We ran PBEsol on a neutral Pb-on-Se antisite (next to 6 Sn) in Sn3PbSe4 in Pm-3m (32-atom cell) and found that its average outward movement of the atoms coordinating the defect site is 0.072 Å and its max. displacement of host atoms is 0.072 Å. When rock-salt PbSe in Fm-3m is calculated with PBEsol, the computed lowest direct bandgap is 0.350 eV. In the lab, PbSe (Fm-3m) shows a smallest direct gap of 0.29 eV (rocksalt, 300 K). We ran LDA on the VCoSi (010) surface in Pnma (d_slab = 7.0 Å) and found that its average DOS within approximately ±0.2 eV of the Fermi level is 1.281 states/eV per atom. We ran r²SCAN on Nb substituting for Mo in Na2MoO4 in I41/amd (1 in 4) and found that its a-axis lattice constant is 6.417 Å, its lattice parameter c is 9.107 Å, its average distance from the dopant site to its 4 nearest neighbors is 1.856 Å and its per-atom volume change ΔV/V_0 is 1.062 %. We ran LDA on the fluorite-type nickel disilicide (111) surface (d_slab = 12.4 Å) (remark: doubtful: it includes the strain energy of another functional's geometry) and found that its surface energy is 1.28 J/m^2. We ran rev-vdW-DF2 on a sheet of 3R-MoS2 in R3m (1 layer) and found that its electron affinity is 4.38 eV. As measured, MoS2 (P63/mmc) has an electron affinity of 4 eV. We ran SevenNet-l3i5 (machine-learned potential) on the MnCoB2 (100) surface in Pmn2_1 (d_slab = 6.0 Å) and found that its surface energy is 2.72 J/m^2. When a sheet of 3R-molybdenum diselenide in R3m (number of layers: 1) is calculated with LDA, the reciprocal of the direction-averaged inverse hole effective mass is 0.664 m0. When a neutral zinc-site vacancy (V_Zn) in ZnNi3O4 in R-3m (supercell of 32 atoms) is calculated with PBEsol (remark: doubtful: the moment doesn't fit the electron count, so bands are partly filled on this k-mesh), the cell spin magnetic moment is 1.455 μ_B and the largest single-site spin moment (m_max) is 1.338 μ_B. We ran MS2 on arsenic at the tellurium position (As_Te) (site 1 of 2) in MoSeTe in Pmn2_1 (25% As substitution) and found that its average DOS within approximately ±0.4 eV of the Fermi level is 0.333 states/eV per atom. When wurtzite AlAs in P63mc is calculated with r2SCAN+D3(BJ)-ATM, the single-crystal elastic constant C44 is 35.73 GPa. We ran LDA on SiGe5C6 in P31m and found that its effective mass of electrons is 0.33 m0.